DFT results

crystal; symmetry; system; functional; result
InBSb2; P-4m2; -; PBEsol; DOS near EF (about ±0.4 eV) 0.177 states/eV per atom
Pb2SeS; P4/mmm; 3 + 3 superlattice; PBE; "ρ 7.651 g/cc; mean nearest-neighbour (NN) spacing 2.996 Å; a 4.344 Å; c lattice constant 18.13 Å; mean S–neighbor distance (6 nearest neighbors) 3.036 Å; mean Se–neighbor distance (6 nearest neighbors) 3.074 Å"